compound, symmetry, system, method, remark, result, experimental value
gas-phase reaction La(dmae)3 → La(dmae)2 + dmae, -, dmae: 2-dimethylaminoethoxo, PBE0-D3(BJ), -, d(La-O) to the leaving ligand in the reactant 2.248 angstrom; d(La-N) to the leaving ligand in the reactant 2.829 angstrom; summed Wiberg-Mayer bond order to the departing ligand 0.98; Bader charge of the leaving ligand in the reactant -0.73 e; electronic dissociation energy with fragments kept at their geometries in the reactant 537 kJ mol⁻¹, -
a-InGaZnO4 (cooling rate 3 K/ps), -, "Zn atom (bonded to 4 O; 2.80 Å from the defect) at an O vacancy (charge +2; the missing O was bonded to 3 In; nearest metals In at 2.2 Å, In at 2.3 Å, In at 2.4 Å, Zn at 2.8 Å and Ga at 3.4 Å)", DFT-r2SCAN, "not checked against measurements; a learned potential made the glass; includes a lasting rearrangement of the glass; without the cell's charged background, about 0.2 eV higher per unit of positive charge; with the core hole its sign may differ", "ΔEB(Zn 1s, initial state) with respect to the pristine-film Zn average -0.29 eV; defect-induced initial-state shift in the Zn 1s binding energy of the same atom 0.34 eV", -
diamond cubic Si, "Fd-3m, cubic", Nb_Si center, DFT-HSE06, less sure for a partly filled d or f shell, (+1/0) defect level above the top of the valence band 0.34 eV; (+1/0) defect level below the bottom of the conduction band 0.81 eV; (0/−1) defect level above the top of the valence band 0.68 eV; (0/−1) defect level below the bottom of the conduction band 0.46 eV, "Si (Fd-3m): defect level below the conduction band 0.62 eV (for Nb, donor, Nb implanted, junction space-charge techniques), defect level below the conduction band 0.28 eV (for Nb, acceptor, Nb implanted, junction space-charge techniques)"
one Rh atom on suspended single-layer 1H-MoTe2 containing one Mo vacancy, -, -, rev-vdW-DF2 on r²SCAN+rVV10 geometries, not checked against measurements; a trap on the path costs more to leave; leaving the opening costs more, through-plane migration barrier across the sheet from the landing site 0.55 eV, -